DFT results

Q: What does CCSD(T)//PBE0-D3(BJ) give for the gas-phase reaction TiMe(OMe)3 → Ti(OMe)3 + Me?
A: The bond dissociation enthalpy at 298 K is 242.9 kJ/mol.

Q: What does r²SCAN-D4//PBE0-D3(BJ) give for the gas-phase reaction BHI2 → BHI + I (remark: not checked against measurements)?
A: The bond dissociation enthalpy at 298 K is 329.0 kJ/mol.

Task: estimate the ωB97M-V//PBE0-D3(BJ) result for the gas-phase reaction TaF2Cl3 → TaF2Cl2 + Cl.
Answer: bond dissociation enthalpy at 298 K 382.0 kJ/mol, Gibbs energy of reaction at 298 K and 1 bar 337 kJ/mol, Gibbs energy of reaction at 500 K and 1 bar 305 kJ/mol and Gibbs energy of reaction at 700 K and 1 bar 274 kJ/mol

Q: What does r²SCAN-D4//PBE0-D3(BJ) give for the gas-phase reaction PdCl2(PMe3)2 → PdCl(PMe3)2 + Cl (remark: not checked against measurements)?
A: The bond dissociation enthalpy at 298 K is 368.2 kJ/mol.

Task: estimate the PBE0-D3(BJ) result for the gas-phase reaction ZrCl4 → ZrCl3 + Cl (remark: not checked against measurements).
Answer: bond dissociation enthalpy at 298 K 473.3 kJ/mol and reaction entropy at 298 K and 1 bar 144 J/(mol K)

Q: What does CCSD(T)//PBE0-D3(BJ) give for the gas-phase reaction RhCp(C4H6) → Rh(C4H6) + Cp (C4H6: butadiene) (remark: not checked against measurements)?
A: The bond dissociation enthalpy at 298 K is 461.6 kJ/mol.

Q: What does ωB97M-V//PBE0-D3(BJ) in PySCF give for the gas-phase reaction TeCl(SH) → TeCl + SH (remark: not checked against measurements; spin-orbit coupling is treated only roughly)?
A: The bond dissociation enthalpy at 298 K is 214.6 kJ/mol.

Task: estimate the PBE0-D3(BJ) result for the gas-phase reaction Cu(nacnac)(PF3) → Cu(nacnac) + PF3 (nacnac: N,N'-dimethyl-2,4-pentanediiminato) (remark: this method missed its lab check).
Answer: bond dissociation enthalpy at 298 K 126.5 kJ/mol and reaction entropy at 298 K and 1 bar 158 J/(mol K)

Task: estimate the ωB97M(2)//PBE0-D3(BJ) result for the gas-phase reaction Y(nPr)3 → Y(nPr)2 + nPr (remark: not checked against measurements).
Answer: bond dissociation enthalpy at 298 K 278.4 kJ/mol

Q: What does ωB97M(2)//PBE0-D3(BJ) give for the gas-phase reaction ZnCl(NHMe) → ZnCl + NHMe (remark: not checked against measurements)?
A: The bond dissociation enthalpy at 298 K is 311.6 kJ/mol.

Q: What does CCSD(T)//PBE0-D3(BJ) give for the gas-phase reaction Ge(EtCp)2 → Ge(EtCp) + EtCp (remark: not checked against measurements)?
A: The bond dissociation enthalpy at 298 K is 269.8 kJ/mol.

Task: estimate the r²SCAN-D4//PBE0-D3(BJ) result for the gas-phase reaction ZrH(NMe2)3 → Zr(NMe2)3 + H (remark: not checked against measurements).
Answer: bond dissociation enthalpy at 298 K 311.8 kJ/mol

Q: What does r²SCAN-D4//PBE0-D3(BJ) give for the gas-phase reaction ZnH(NHtBu) → ZnH + NHtBu (remark: not checked against measurements)?
A: The bond dissociation enthalpy at 298 K is 311.0 kJ/mol.

Q: What does ωB97M(2)//PBE0-D3(BJ) give for the gas-phase reaction WF5I → WF5 + I?
A: The bond dissociation enthalpy at 298 K is 172.7 kJ/mol.

Task: estimate the ωB97M(2)//PBE0-D3(BJ) result for the gas-phase reaction Al(CH2SiMe3)Cl2 → AlCl2 + CH2SiMe3 (remark: not checked against measurements).
Answer: bond dissociation enthalpy at 298 K 362.1 kJ/mol

Q: What does ωB97M(2)//PBE0-D3(BJ) give for the gas-phase reaction SnCl3(SMe) → SnCl3 + SMe (remark: not checked against measurements)?
A: The bond dissociation enthalpy at 298 K is 273.4 kJ/mol.

Task: estimate the ωB97M-V//PBE0-D3(BJ) result for the gas-phase reaction ZnEt2(py) → ZnEt2 + pyridine (py: pyridine) (remark: not checked against measurements).
Answer: bond dissociation enthalpy at 298 K 41.8 kJ/mol, Gibbs energy of reaction at 298 K and 1 bar -8 kJ/mol, Gibbs energy of reaction at 500 K and 1 bar -44 kJ/mol and Gibbs energy of reaction at 700 K and 1 bar -80 kJ/mol

Q: What does r²SCAN-D4//PBE0-D3(BJ) give for the gas-phase reaction Mg(acnac)2 → Mg(acnac) + acnac (acnac: 4-methylamino-3-penten-2-onato) (remark: not checked against measurements)?
A: The bond dissociation enthalpy at 298 K is 474.6 kJ/mol.

Task: estimate the ωB97M-V//PBE0-D3(BJ) result for the gas-phase reaction Mo(CO)5(N2) → Mo(CO)5 + N2 (remark: this method missed its lab check).
Answer: bond dissociation enthalpy at 298 K 76.2 kJ/mol, Gibbs energy of reaction at 298 K and 1 bar 33 kJ/mol, Gibbs energy of reaction at 500 K and 1 bar 3 kJ/mol and Gibbs energy of reaction at 700 K and 1 bar -27 kJ/mol

Task: estimate the r²SCAN-D4//PBE0-D3(BJ) result for the gas-phase reaction Co(dmamp)3 → Co(dmamp)2 + dmamp (dmamp: 1-dimethylamino-2-methyl-2-propoxo) (remark: not checked against measurements; a ground state's spin is unsure).
Answer: bond dissociation enthalpy at 298 K 144.9 kJ/mol

Task: estimate the CCSD(T)//PBE0-D3(BJ) result for the gas-phase reaction TaCl4(NMe2) → TaCl3(NMe2) + Cl.
Answer: bond dissociation enthalpy at 298 K 362.4 kJ/mol

Task: estimate the ωB97M-V//PBE0-D3(BJ) result for the gas-phase reaction InF → In + F (remark: not checked against measurements; spin-orbit coupling is treated only roughly).
Answer: bond dissociation enthalpy at 298 K 519.2 kJ/mol, Gibbs energy of reaction at 298 K and 1 bar 491 kJ/mol, Gibbs energy of reaction at 500 K and 1 bar 471 kJ/mol and Gibbs energy of reaction at 700 K and 1 bar 450 kJ/mol

Task: estimate the ωB97M-V//PBE0-D3(BJ) result for the gas-phase reaction Nb(iBu)F4 → NbF4 + iBu (remark: not checked against measurements).
Answer: bond dissociation enthalpy at 298 K 218.9 kJ/mol, Gibbs energy of reaction at 298 K and 1 bar 163 kJ/mol, Gibbs energy of reaction at 500 K and 1 bar 123 kJ/mol and Gibbs energy of reaction at 700 K and 1 bar 83 kJ/mol

Q: What does r²SCAN-D4//PBE0-D3(BJ) give for the gas-phase reaction AsH2(OiPr) → AsH2 + OiPr (remark: not checked against measurements)?
A: The bond dissociation enthalpy at 298 K is 258.9 kJ/mol.